First-principles data

When Ca2Ge (space group Fm-3m) (temperature: 900, doping: 20) is calculated with scattering in proportion to the density of states in r²SCAN with spin-orbit coupling, the Seebeck coefficient with 10²⁰ electrons per cm³ at 900 K, with scattering in proportion to the density of states is -190 μV/K and the Seebeck coefficient with 10²⁰ holes per cm³ at 900 K, with scattering in proportion to the density of states is 488 μV/K.